Compound	System	Theory	Remark	log10 of the uptake rate ratio of Ru(0001) to Al2O3 at 150 °C	log10 of the uptake rate ratio of Ru(0001) to Al2O3 at 250 °C	log10 of the uptake rate ratio of Ru(0001) to Al2O3 at 350 °C
pair of bare Ru(0001) and, as its reference, amorphous Al2O3 with 7.2 OH/nm²	initial uptake of bis(ethylcyclopentadienyl)ruthenium after the inhibitor aniline (100 Pa; a layer with a one-molecule gap in each cell wherever it stays), precursor partial pressure 10 Pa	transition-state theory on rev-vdW-DF2//r2SCAN+rVV10 (no better than guessing on published processes)	this method missed its lab check on sticking probabilities; first steps on ideal surfaces, not a film's selectivity; one patch of a glass that a learned potential made; the slab has a lower form; this approach missed its lab check on selectivity; uptake on Ru(0001) may be too high	18.5	16.1	14.5